First-principles data

Task: estimate the r2SCAN meta-GGA result for a neutral Pt-on-Ag antisite (next to 2 Ag and 10 Pt) in Pt13Ag3 (Amm2) (32-atom cell, Pt-rich).
Answer: formation energy 0.18 eV